Fe4Rh5Cu in P4/mmm was studied in r²SCAN, where its free-carrier plasma energy without interband screening equals 4.98 eV, its smallest eigenvalue of the unscreened plasma frequency tensor equals 4.56 eV, its solar absorptance at zero transmittance equals 40 %, its visible light transmittance of a 10 nm film equals 14 %, its width of the photon-energy range with hyperbolic dispersion equals 0.00 eV and its average interband ε₂ between 800 and 2500 nm equals 27.
tetragonal Y$_{3}$MgPd$_{2}$ in P4/mmm, #123 was studied in r²SCAN, where its free-carrier plasma energy without interband screening equals 4.45 eV, its smallest eigenvalue of the unscreened plasma frequency tensor equals 3.63 eV, its lowest-energy plasmon equals 11.23 eV, its quasi-static Q$_{LSPR}$ (−ε$_{1}$/ε$_{2}$) at 633 nm equals 0.52, its solar absorptance at zero transmittance equals 40 % and its visible light transmittance of a 10 nm film equals 42 %.
Within r²SCAN, tetragonal ScRuIn$_{5}$ in P4/mmm, #123 is found to have a free-carrier plasma energy without interband screening of 4.32 eV, a smallest eigenvalue of the unscreened plasma frequency tensor of 4.10 eV, a lowest-energy plasmon of 12.62 eV, a solar absorptance at zero transmittance of 43 %, a visible light transmittance of a 10 nm film of 21 % and a width of the photon-energy range with hyperbolic dispersion of 0.00 eV.
tetragonal RhPd$_{2}$Pt in P4/mmm, #123 was studied in r²SCAN, where its free-carrier plasma energy without interband screening equals 6.77 eV, its smallest eigenvalue of the unscreened plasma frequency tensor equals 6.08 eV, its quasi-static Q$_{LSPR}$ (−ε$_{1}$/ε$_{2}$) at 633 nm equals 0.93, its solar absorptance at zero transmittance equals 22 %, its visible light transmittance of a 10 nm film equals 17 % and its width of the photon-energy range with hyperbolic dispersion equals 0.00 eV.
rhombohedral Sr$_{3}$Ag$_{7}$Ga$_{2}$ in R$\bar{3}$m, #166 was studied in r²SCAN, where its free-carrier plasma energy without interband screening equals 3.59 eV, its lowest-energy plasmon equals 8.89 eV, its quasi-static Q$_{LSPR}$ (−ε$_{1}$/ε$_{2}$) at 633 nm equals 1.4, its solar absorptance at zero transmittance equals 25 %, its visible light transmittance of a 10 nm film equals 37 % and its width of the photon-energy range with hyperbolic dispersion equals 0.00 eV.
Within r²SCAN, monoclinic Au$_{7}$In$_{2}$SnBi$_{2}$ in C2/m, #12 is found to have a free-carrier plasma energy without interband screening of 5.78 eV, a smallest eigenvalue of the unscreened plasma frequency tensor of 3.31 eV, a lowest-energy plasmon of 9.49 eV, a quasi-static Q$_{LSPR}$ (−ε$_{1}$/ε$_{2}$) at 633 nm of 1.0, a solar absorptance at zero transmittance of 24 % and a visible light transmittance of a 10 nm film of 23 %.
cubic Ti$_{2}$IrGa in F$\bar{4}$3m, #216 was studied in r²SCAN, where its free-carrier plasma energy without interband screening equals 2.62 eV, its lowest-energy plasmon equals 17.16 eV, its solar absorptance at zero transmittance equals 49 %, its visible light transmittance of a 10 nm film equals 14 % and its average interband ε₂ between 800 and 2500 nm equals 8.5.
Within r²SCAN, tetragonal Pd$_{5}$Pt$_{4}$In$_{4}$ in I4/m, #87 is found to have a free-carrier plasma energy without interband screening of 4.78 eV, a smallest eigenvalue of the unscreened plasma frequency tensor of 4.17 eV, a quasi-static Q$_{LSPR}$ (−ε$_{1}$/ε$_{2}$) at 633 nm of 0.45, a solar absorptance at zero transmittance of 36 %, a visible light transmittance of a 10 nm film of 29 % and a width of the photon-energy range with hyperbolic dispersion of 0.00 eV.
monoclinic Ca$_{8}$Ir$_{2}$Ga in C2/m, #12 was studied in r²SCAN, where its free-carrier plasma energy without interband screening equals 2.42 eV, its smallest eigenvalue of the unscreened plasma frequency tensor equals 2.32 eV, its lowest-energy plasmon equals 10.31 eV, its quasi-static Q$_{LSPR}$ (−ε$_{1}$/ε$_{2}$) at 633 nm equals 0.35, its solar absorptance at zero transmittance equals 45 % and its visible light transmittance of a 10 nm film equals 37 %.
SrYRh4 in F-43m was studied in r²SCAN, where its free-carrier plasma energy without interband screening equals 4.48 eV, its lowest-energy plasmon equals 9.19 eV, its quasi-static Q$_{LSPR}$ (−ε$_{1}$/ε$_{2}$) at 633 nm equals 0.90, its solar absorptance at zero transmittance equals 33 %, its visible light transmittance of a 10 nm film equals 28 % and its average interband ε₂ between 800 and 2500 nm equals 52.
tetragonal Nb$_{2}$Ru$_{5}$GaSi$_{2}$ in P4/mbm, #127 was studied in r²SCAN, where its free-carrier plasma energy without interband screening equals 2.99 eV, its smallest eigenvalue of the unscreened plasma frequency tensor equals 1.48 eV, its lowest-energy plasmon equals 22.08 eV, its solar absorptance at zero transmittance equals 45 %, its visible light transmittance of a 10 nm film equals 20 % and its width of the photon-energy range with hyperbolic dispersion equals 0.23 eV.
Within r²SCAN, W5Mo in Cmmm is found to have a free-carrier plasma energy without interband screening of 7.22 eV, a smallest eigenvalue of the unscreened plasma frequency tensor of 7.10 eV, a lowest-energy plasmon of 15.73 eV, a solar absorptance at zero transmittance of 38 %, a visible light transmittance of a 10 nm film of 17 % and a width of the photon-energy range with hyperbolic dispersion of 0.00 eV.
Within r²SCAN, Ru2AlSi in P4/mmm is found to have a free-carrier plasma energy without interband screening of 6.65 eV, a smallest eigenvalue of the unscreened plasma frequency tensor of 6.39 eV, a lowest-energy plasmon of 1.73 eV, a width of the transparency window above the plasmon of 0.00 eV, a solar absorptance at zero transmittance of 43 % and a visible light transmittance of a 10 nm film of 51 %.
Within r²SCAN, Fe7PtN2 in Fm-3m is found to have a free-carrier plasma energy without interband screening of 2.67 eV, a lowest-energy plasmon of 11.70 eV, a solar absorptance at zero transmittance of 46 %, a visible light transmittance of a 10 nm film of 23 % and an average interband ε₂ between 800 and 2500 nm of 36.
rhombohedral Mg$_{2}$Pd$_{4}$InSn in R$\bar{3}$m, #166 was studied in r²SCAN, where its free-carrier plasma energy without interband screening equals 6.79 eV, its smallest eigenvalue of the unscreened plasma frequency tensor equals 6.12 eV, its lowest-energy plasmon equals 11.97 eV, its quasi-static Q$_{LSPR}$ (−ε$_{1}$/ε$_{2}$) at 633 nm equals 2.4, its solar absorptance at zero transmittance equals 26 % and its visible light transmittance of a 10 nm film equals 68 %.
Within r²SCAN, tetragonal Zn$_{2}$Al in I4/mmm, #139 is found to have a free-carrier plasma energy without interband screening of 11.71 eV, a smallest eigenvalue of the unscreened plasma frequency tensor of 11.41 eV, a lowest-energy plasmon of 13.71 eV, a quasi-static Q$_{LSPR}$ (−ε$_{1}$/ε$_{2}$) at 633 nm of 1.7, a solar absorptance at zero transmittance of 11 % and a visible light transmittance of a 10 nm film of 14 %.